clean W(110) surface, surface W atom (bonded to 10 W, and to Br of the adsorbate; level with the adsorbate-free surface's top heavy atom; one of 2 alike) beside intact adsorbed HBr, adsorbed at an areal density of 0.88/nm² by r²SCAN ΔSCF on r²SCAN+rVV10 geometries (remark: its lab check passed, but had no case like this; at best metastable, as a reacted form is lower) -> W 4f7/2 BE (vs. E$_F$, one-point calibration to experiment) 31.22 eV, W 4f7/2 core-level shift with respect to the substrate line -0.17 eV, W 4f7/2 initial-state shift vs. the substrate line 0.00 eV, final-state (screening) contribution to the W 4f7/2 binding energy shift from the substrate line -0.17 eV